Calculated properties

Formula  Symmetry  Case  Functional  Calculated bandgap [eV]  measured
cubic barium tin oxide  Pm-3m, cubic  +1.2% equibiaxial strain in (110)  GGA-PBE  0.29  unstrained BaSnO3 (perovskite, Pm-3m): band gap = 3.1 eV
Al3P2As  Imm2, orthorhombic  +2% [001] uniaxial strain  r²SCAN  1.72  -
h-boron nitride  -  -0.75% equibiaxial strain in (0001)  HSE06@PBE  4.84  unstrained BN (hexagonal, P63/mmc): band gap = 6.4 eV (approximate)
BiGa2N3  Cm, monoclinic  -  HSE06@PBE  1.24  -
GeSSe  -  free-standing 2D crystal, uniaxial strain ε_yy = -2.4%, y in-plane and ⊥ shortest lattice vector  LDA  0.00  -
ordered LiAl0.25Ga0.75O2  P1, triclinic  -2.4% equibiaxial strain in (001)  HSE06@PBE  5.50  -
hexagonal InGaO3  P6_3/mmc, hexagonal  -3% equibiaxial strain in (11-20)  HSE06@PBE  3.52  unstrained InGaO3 (β-Ga2O3 type, C2/m): band gap = 3.3 eV (approximate)
Ti2Pd  I4/mmm, tetragonal  at the lattice parameters of Hf2Pd  LDA  0.00  -
stannous oxide  Pmn2_1, orthorhombic  -2% equibiaxial strain in (010)  rVV10  1.38  unstrained SnO (P4/nmm): band gap = 0.7 eV (indirect, optical absorption)
FeCo3  Pmmm, orthorhombic  +2% [010] uniaxial strain, lateral dimensions fixed  GGA-PBEsol  0.00  -
ordered Mg0.25Cd0.5Hg0.25Se  Cm, monoclinic  -  r²SCAN  1.01  -
Li3AgAuBr5  Imm2, orthorhombic  -  LDA  0.78  -
Ba3HfTi2O9  Pmm2, orthorhombic  -  RPBE  2.18  -
KLaCo2O6  P4/mmm, tetragonal  -  GGA-PBEsol  0.00  -
As4P3Br3  -  free-standing 2D crystal, uniaxial strain ε_xx = -1.2%, x ∥ shortest lattice vector  HSE06@PBE  1.61  -
ordered Sc0.5Ga0.5N  P3m1, trigonal  -  HSE  3.48  -
Zn2PBr  -  free-standing 2D crystal  GLLB-SC  1.22  -
ordered InSe0.125S0.125Te0.75  Cmm2, orthorhombic  +1% [001] uniaxial strain  PBE0  1.15  -
CuPt-ordered Ga0.5Al0.5As  R3m, rhombohedral  under 1 GPa  HSE06@PBE  1.48  -
PbCdSeTe  Amm2, orthorhombic  under 4 GPa  GGA-PBE  0.00  -
ordered Sn0.5Si0.5O2  C2, monoclinic  -  GLLB-SC  5.10  -
In2ScAlN4  Pm  on the lattice of In2GaAlN4  LDA  1.10  -
Mg4Zn3O7  R3m  -0.5% biaxial strain in the (0001) plane  mBJ  4.23  -
ordered GaP0.875Sb0.125  Cm, monoclinic  -  WC  0.37  -